Computed values

amorphous hydrogenated silicon carbonitride (a-SiCN:H) containing 39 at.% hydrogen (Si36N22C28H54 model), reaction Si-C + HF → Si-F + H-C of one molecule with one Si-C bond, at one 1.85 Å bond picked as typical, with the attacked Si bonded to 1 H, 1 N and 2 C, and the leaving C to 1 H and 3 Si at angles of 106°, 110° and 116° to the bond, in the product / r²SCAN+rVV10 (remark: the glass is a bond-switching model) / internuclear distance r between the attacked silicon and the leaving carbon 2.82 angstrom / d(Si–F) between the attacked atom and the F from the molecule 1.62 angstrom / separation between the incoming molecule's F and the transferred H 3.56 angstrom / separation between the departing carbon and the hydrogen being transferred 1.08 angstrom